PBE+D4 predicts that rhombohedral Sr2NH (strontium nitride hydride) [R-3m, No. 166] ([11-20] axis strained uniaxially by -1.2%) has a V/N of 19.4 Å³ per atom.
GGA-PBEsol gives cubic Ir3Si [Pm-3m, No. 221] (remark: without LO-TO splitting) an ω_max(Γ) of 213 cm-1.
DFT-LDA gives tetragonal CdMgO2 [P4/mmm, No. 123] a V/N of 11.2 Å³ per atom.
PBEsol+SOC predicts that tetragonal TaZrC2 [P4/mmm, No. 123] (1/1 superlattice) has a calculated Eg of 0.00 eV.
MACE-MPA-0 (machine-learned potential) gives tetragonal Ru2NbTi [P4/mmm, No. 123] a frequency of the lowest Γ-point optical mode (negative values denote imaginary frequencies) of 108.0 cm-1.
GGA-PBEsol gives rhombohedral NbVCP [R3m, No. 160] a ρ of 6.324 g/cm^3, a mean nearest-neighbour (NN) spacing of 2.196 angstrom, a unit-cell parameter a of 3.145 angstrom, a c of 17.18 angstrom and a ⟨dNN⟩ (P site, 6-fold coordination) of 2.537 angstrom.
PET-OMAD-S (machine-learned potential) gives B4 zinc oxide (-0.5% (0001) biaxial strain) an E_strain of 0.391 meV atom⁻¹ and a mean biaxial stress (tension positive) of -1.054 GPa.
r²SCAN gives cubic PtCu2Ni [F-43m, No. 216] a density of states N(E) averaged over approximately EF ± 0.2 eV of 0.791 states/eV per atom, a ⟨vF⟩ of 2.722 10⁵ m/s, a spin polarisation in the vicinity of the Fermi level of -60.02 %, a maximum local spin moment of 0.644 μ_B, an isotropically averaged Drude plasma energy of 5.057 eV and a ρ × λ (directional average) of 10.13 10⁻¹⁶ Ω m².